DFT results

Q: What does DFT-PBEsol give for NiAs-type SnAu (pressurized to 1 GPa)?
A: The density of states within about 0.2 eV of the Fermi level is 0.316 states/eV per atom, the mean Fermi velocity is 11.40 10⁵ m/s, the Drude plasma energy (mean over directions) is 7.408 eV, the Drude plasma energy (in the basal plane) is 7.629 eV, the Drude plasma energy (along c) is 6.944 eV and the resistivity times mean free path, ρλ (mean over directions) is 10.82 10⁻¹⁶ Ω m².

Q: What does DFT (LDA) give for NiAs-type PtSb (P63/mmc) (+2% biaxial strain in the (0001) plane)?
A: The density of states within about 0.2 eV of the Fermi level is 0.463 states/eV per atom and the mean Fermi velocity is 7.856 10⁵ m/s.